DFT results

With evGW0@PBEsol, we obtain for Os<sub>4</sub>Si<sub>3</sub>Ge in R3 a photon energy at which the absorption coefficient reaches 10 μm⁻¹ of 1.352 eV, a R at 589 nm of 46.70 %, a refractive index at a wavelength of 589 nm of 5.014, an extinction coefficient k at 589 nm of 1.209, a refractive index at a wavelength of 193 nm of 3.312 and an extinction coefficient k at 193 nm of 2.145.
Calculations on the (100) facet of ZnSb<sub>2</sub> in P4<sub>3</sub>2<sub>1</sub>2 (8.9 Å film) with DFT (PBEsol) yield an ionisation energy of 4.89 eV.
Calculations on the (100) surface of V5Ga3 in I-4m2 (9.1 Å film) with r²SCAN+SOC yield a work function Φ of 4.50 eV.
With DFT (PBEsol), we obtain for Be substituting for Li (BeLi) in ferroelectric LiTaO<sub>3</sub> in R3c (1 in 8) a substitution energy of 1.47 eV.
With optB88-vdW, we obtain for the (11-20) surface of CoAl5 in P-3m1 (8.4 Å film) (remark: doubtful: it includes the strain energy of another functional's geometry) a surface energy of 1.33 J m-2.
Calculations on a nanosheet of SnZnSSe in R3m (3 layers) with DFT (LDA) (remark: doubtful) yield an ionisation energy of 5.21 eV.
Calculations on the (10-11) surface of Nb7Ir6 in R-3m (13.4 Å film) with DFT (LDA) yield an average DOS within approximately ±0.2 eV of the Fermi level of 1.032 states/eV per atom.
Calculations on Cd substituting for Al in Pt5AlSi in P4/mmm (1 in 4) with DFT (r2SCAN) (remark: doubtful) yield a substitution energy of 2.01 eV.